At the HSE06 level, CdAlBiTe in Pca21 shows a calculated band-gap energy of 0.83 eV.
At the an optimally tuned hybrid (PBE-based, with a spin-orbit correction) level, monoclinic As₃Sr₂Zn₂ in C2/m shows a calculated direct–fundamental bandgap difference (optimally tuned hybrid functional) of 0.04 eV.